Simulation summary

Ti2Pd2GeSi (R3m), +2.4% biaxial strain in the (0001) plane | DFT (r2SCAN) (remark: doubtful) | mean electronic dielectric constant ε∞ 20.26 | n_avg (long-wavelength limit, mean over directions) 4.501
RbLaSSe (R3m) | PET-OMat-S (machine-learned potential) | mean atomic volume 32.9 A^3/atom
scandium indium gallium nitride Sc2InGa3N6 (P-3m1) | r2SCANh | calculated minimum direct band gap 2.927 eV
ordered YMo0.5W0.5O4 (C2) | MACE-MPA-0 (machine-learned potential) | bulk modulus 138 GPa
rubidium cobalt fluoride RbCoF6 (R-3m) | DFT (r2SCAN) (remark: doubtful: two programs disagree under PBEsol) | largest local spin magnetic moment μ_spin 1.455 Bohr magnetons
Ge2In2S5 (P-3m1) | LAK (remark: doubtful: it includes the strain energy of another functional's geometry) | formation energy from the elements -0.50 eV/atom
Cu3Zn intermetallic (P-6m2) | DFT (r2SCAN) | basal-plane resistivity due to electron-phonon scattering at 300 K 3.972 μΩ cm | phonon-limited resistivity along the c axis at 300 K 3.301 μΩ cm | electron-phonon coupling constant λ 0.257 | average distance an electron travels between collisions at 300 K 22.43 nm
MgTiPtZn intermetallic (F-43m) | BLYP | calculated band gap 0.00 eV
lithium lead selenide Li2PbSe2 (P-3m1) | PET-OMAD-S (machine-learned potential) | bulk modulus 38 GPa
CuBC4N4 (copper(I) tetracyanoborate) (P-43m), +2.4% biaxial strain parallel to (111) | DFT-LDA | strain-induced change in total energy 2.491 meV per atom | mean in-plane stress σ∥ (positive = tensile) 1.351 GPa
Sc4AsSe3 (Cmmm), +1% biaxial strain parallel to (001) | DFT (PBEsol) | electronic DOS in a window of about ±0.2 eV centered on the Fermi energy 0.470 states/eV per atom | strain-induced change in total energy 1.903 meV per atom | mean in-plane stress σ∥ (positive = tensile) 1.554 GPa
ZrTi2Al4 intermetallic (I4/mmm) | PBEsol+DMFT | calculated band gap 0.00 eV